When tetragonal Cd₄BeTe₅ (space group I4̄, #82) (temperature: 900, bands: hse06, doping: 19) is calculated with Boltzmann transport at a constant relaxation time (r2SCAN's bands fitted to HSE06's, with spin-orbit coupling), the thermopower at 900 K for 10¹⁹ cm⁻³ hole doping within the constant scattering time approximation is 421 uV/K, the hole conductivity effective mass at 900 K and a carrier concentration of 10¹⁹ cm⁻³ is 0.61 m_e, the complexity factor at 900 K under 10¹⁹ cm⁻³ hole doping is 1.7, the (S²σ)_max for hole doping (CRTA, τ = 10 fs, T = 900 K) is 29.4 μW/(cm K²), the (S²σ)_max for hole doping along the highest-PF axis (CRTA, τ = 10 fs, T = 900 K) is 29.8 μW/(cm K²) and the p-type PF_best/PF_worst at 900 K and the optimal doping for the best axis is 1.0.